Simulation summary

compound, case, theory, remark, result
amorphous oxide with a metal composition of In:Ga:Zn = 2:1:2, "O atom (bonded to 1 In and 3 Zn; 2.74 Å from the defect) at an O vacancy (charge 0; the missing O was bonded to 1 In, 1 Ga and 2 Zn; nearest metals Zn at 1.5 Å, Ga at 1.7 Å, In at 1.9 Å, Zn at 2.6 Å and Zn at 3.6 Å)", r²SCAN, such values missed their lab check; a learned potential made the glass, NQCC C_Q for ¹⁷O 2.20 MHz; ηQ 0.67
"indium gallium oxide (amorphous, 3 In per 1 Ga)", "O atom (bonded to 2 In and 1 Ga; 3.11 Å from the defect) at an O vacancy (charge +2; the missing O was bonded to 2 In and 1 Ga; nearest metals In at 2.4 Å, In at 2.5 Å, Ga at 3.0 Å, In at 3.2 Å and Ga at 3.4 Å)", LAK on r2SCAN geometries, such values missed their lab check; a learned potential made the glass, NQCC C_Q for ¹⁷O 3.71 MHz
amorphous InGaZnO₄ (a-InGaZnO₄), "O atom (bonded to 1 In and 2 Ga; to 1 In, 1 Ga and 1 Zn without the defect; 2.71 Å from the defect) at interstitial H (charge -1; as H on metal; nearest metals Zn at 1.7 Å, In at 1.9 Å, Zn at 2.6 Å, Zn at 3.4 Å and Ga at 3.4 Å)", r²SCAN, such values missed their lab check; a learned potential made the glass; usually not the lowest form at this charge, NQCC C_Q for ¹⁷O 3.86 MHz; ηQ 0.52
amorphous oxide with a metal composition of In:Ga:Zn = 10:1:1, "O atom (bonded to 2 In and 1 Zn at 1.94 to 2.14 Å), no defects, quench #4", LAK on r2SCAN geometries, such values missed their lab check; a learned potential made the glass, NQCC C_Q for ¹⁷O 3.68 MHz